First-principles data

delafossite CuFeO2 in R-3m was studied in r2SCAN, with a whole hole, where its absorption cross-section at the first O K-edge peak with a full core hole equals 0.889 Mb, its position of the first O K-edge XANES peak (full core hole) equals 532.46 eV, its first inflection point of the O K-edge with a full core hole equals 529.7 eV and its photon energy of the most intense O 1s NEXAFS resonance with a full core hole equals 540.8 eV.
Fe2GeO4 (iron(II) orthogermanate) in Fd-3m, cubic was studied in r2SCAN, with a whole hole, where its absorption cross-section at the first O K-edge peak with a full core hole equals 0.745 Mb, its position of the first O K-edge XANES peak (full core hole) equals 532.5 eV, its first inflection point of the O K-edge with a full core hole equals 531.7 eV and its photon energy of the most intense O 1s NEXAFS resonance with a full core hole equals 535.9 eV.
Li3CuO2F2 in Cmmm, orthorhombic was studied in r2SCAN, with a whole hole, where its absorption cross-section at the first O K-edge peak with a full core hole equals 0.953 Mb, its position of the first O K-edge XANES peak (full core hole) equals 529.04 eV, its first inflection point of the O K-edge with a full core hole equals 528.6 eV and its photon energy of the most intense O 1s NEXAFS resonance with a full core hole equals 540.9 eV.
Within r2SCAN, with a whole hole, CaCr(PO4)2 in C2/m, monoclinic is found to have an absorption cross-section at the first O K-edge peak with a full core hole of 1.321 Mb, a position of the first O K-edge XANES peak (full core hole) of 537.78 eV, a first inflection point of the O K-edge with a full core hole of 531.5 eV and a photon energy of the most intense O 1s NEXAFS resonance with a full core hole of 537.8 eV.
Within r2SCAN, with a whole hole, Ni2Mn3O8 in C2/m, monoclinic is found to have an absorption cross-section at the first O K-edge peak with a full core hole of 1.096 Mb, a position of the first O K-edge XANES peak (full core hole) of 530.4 eV, a first inflection point of the O K-edge with a full core hole of 529.8 eV and a photon energy of the most intense O 1s NEXAFS resonance with a full core hole of 530.4 eV.
Within r2SCAN, with a whole hole, NiV2O6 (nickel(II) metavanadate) in P-1, triclinic is found to have an absorption cross-section at the first O K-edge peak with a full core hole of 0.769 Mb, a position of the first O K-edge XANES peak (full core hole) of 530.82 eV, a first inflection point of the O K-edge with a full core hole of 529.1 eV and a photon energy of the most intense O 1s NEXAFS resonance with a full core hole of 543.0 eV.
KNiIO6 (potassium nickel(IV) periodate) in P312, trigonal was studied in r2SCAN, with a whole hole, where its absorption cross-section at the first O K-edge peak with a full core hole equals 0.886 Mb, its position of the first O K-edge XANES peak (full core hole) equals 529.76 eV, its first inflection point of the O K-edge with a full core hole equals 529.3 eV and its photon energy of the most intense O 1s NEXAFS resonance with a full core hole equals 530.9 eV.
CuV2O6 (copper(II) metavanadate) in P-1, triclinic was studied in r2SCAN, with a whole hole, where its absorption cross-section at the first O K-edge peak with a full core hole equals 0.735 Mb, its position of the first O K-edge XANES peak (full core hole) equals 529.62 eV, its first inflection point of the O K-edge with a full core hole equals 529.2 eV and its photon energy of the most intense O 1s NEXAFS resonance with a full core hole equals 531.4 eV.
KCu2H3P2O8F2 in C2/m, monoclinic was studied in r2SCAN, with a whole hole, where its absorption cross-section at the first O K-edge peak with a full core hole equals 1.281 Mb, its position of the first O K-edge XANES peak (full core hole) equals 535.9 eV, its first inflection point of the O K-edge with a full core hole equals 534.9 eV and its photon energy of the most intense O 1s NEXAFS resonance with a full core hole equals 535.9 eV.
Within r2SCAN, with a whole hole, CaMn4O8 in P-1, triclinic is found to have an absorption cross-section at the first O K-edge peak with a full core hole of 0.939 Mb, a position of the first O K-edge XANES peak (full core hole) of 530.0 eV, a first inflection point of the O K-edge with a full core hole of 529.5 eV and a photon energy of the most intense O 1s NEXAFS resonance with a full core hole of 530.0 eV.